Calculated properties

compound; case; method; remark; ⁹¹Zr anisotropic hyperfine coupling constant b (A∥ = a + 2b) [MHz]
monoclinic ZrO2; (Nb_Zr + Sr_Zr) complex, charge 0, spin 1/2, about C1 symmetry, nucleus: Zr with 7 O at 2.03 to 2.48 Å, 2.04 Å from the atom with the most spin; r²SCAN on HSE06 geometries; "this charge is never the stable one; the isotropic part lacks core polarization; in a test radical the isotropic part was over 25% off the all-electron value"; 0.70